First-principles data

* AlGaO6Sc2 (R3, rhombohedral): DFT (LDA) (remark: doubtful: it includes the strain energy of another functional's geometry) energy of mixing from ScAlO3 and ScGaO3 in the R3c structure 4.853 meV/atom